DFT results

[DFT-r2SCAN] LaRh₃(101̄1) surface (R3̄m), terminated by half a plane of La over Rh: specific surface energy = 1.65 J m-2